Computed values

* SiO2 layer on the (001) surface of silicon, Si atom (bonded to 1 H at 1.51 Å and 3 Si at 2.32 to 2.35 Å; bonded to the added H; 2.2 Å into the Si from the interface) at In on Si's site with added H (charge 0; 3.2 Å into the Si from the interface) in a stack: HSE (remark: one small model of the interface) intrinsic-atomic-orbital (IAO) charge of Si (ground state) -0.04 e